| Compound | Symmetry | Method | Remark | Result |
|---|---|---|---|---|
| K8Tl3Ta2O6F9 | I4mm, No. 107 | r2SCAN meta-GGA | - | shear modulus 22 GPa; E 57 GPa |
| TiMnOs2 | Fm-3m, No. 225 | r2SCAN meta-GGA | the magnetic order is undecided | net magnetic moment μ 0.8 μB/atom |
| V2W3Hg | P4/nmm, No. 129 | r2SCAN meta-GGA | the magnetic order is undecided | highest magnetic moment on any atom 1.51 Bohr magnetons; magnetic polarization J 0.00 T; magnitude of the spin polarisation P at the Fermi energy 0.00 %; E(lowest non-FM order) − E(FM) -2 meV per magnetic atom |
| Mg3HfO2(BO3)2 | P2_1/c, No. 14 | r2SCAN+rVV10 | - | calculated band gap E_g 5.3 eV |